Q: What does HSE06 ΔSCF on r2SCAN+rVV10 geometries give for a C atom (bonded to 2 H, C and In; one of 3 alike) of intact adsorbed InEt3 on α-cristobalite SiO2(101) surface with 4.9 single silanol groups per nm² (areal coverage of 0.61 per square nanometer) (remark: not checked against measurements)?
A: The core-level C 1s binding-energy shift (relative to C bonded to 2 H, C and In in gaseous InEt3) is -0.55 eV.

Q: What does PBEsol ΔSCF on r2SCAN+rVV10 geometries give for a C atom (bonded to H and 2 N) of intact adsorbed imidazole on hydroxyl-covered monoclinic HfO2(-111) with OH densities of 2.3 nm⁻² (terminal) and 2.3 nm⁻² (bridging) (areal coverage of 0.76 per square nanometer) (remark: not checked against measurements)?
A: The core-level C 1s binding-energy shift (relative to C bonded to H and 2 N in gaseous imidazole) is 0.24 eV.

Task: estimate the RPBE ΔSCF on r2SCAN+rVV10 geometries result for a C atom (in CO; bonded to O, and to Ru of the surface; one of 2 alike) of the adsorbed product of the step Co(C5H5)(CO)* → Co(C5H5)* + CO* (earlier: CoCp(CO)2 dissociates at its bond to CO) on pristine Ru(0001) (areal coverage of 0.99 per square nanometer) (remark: not checked against measurements; not fully relaxed in its magnetic state; may be in another magnetic state; the product may have lower forms).
Answer: C 1s binding energy shift vs. C bound to O and Co in gaseous CpCo(CO)2 (adsorbate-free surface's work function added) -2.22 eV